Task: estimate the DFT (PBEsol) result for BaGaSnH (P3m1).
Answer: theoretical smallest direct gap 0.294 eV

Task: estimate the WC result for SiGe (P-3m1) (remark: doubtful: the gap is so narrow that the bands may be crossed or inverted).
Answer: theoretical smallest direct gap 0.065 eV